Calculated properties

- diamond-cubic germanium in Fd3̄m, pair made of the vacancy and substitutional N, at the measured lattice, charge -2, spin 1/2, about Cs symmetry, nucleus: Ge with 3 Ge at 2.48 to 2.53 Å, with the most spin, mean of 2 alike: PBEsol on HSE06 geometries (remark: probably depends on the cell's size; sensitive to the k-mesh; the isotropic part lacks core polarization) ⁷³Ge Fermi contact hyperfine interaction -130 MHz, ⁷³Ge axial hyperfine parameter b (defined by A∥ = a + 2b) -4.35 MHz